CdGePAs in R3m, (11-20) surface, 4.1 Å film
functional: r2SCAN meta-GGA
specific surface energy: 0.24 J/m2

LaRhSi3 in I4mm, Ga on the Si site (GaSi) (5-fold site), sublattice concentration 1/15
functional: r2SCAN meta-GGA
substitutional energy: 0.02 eV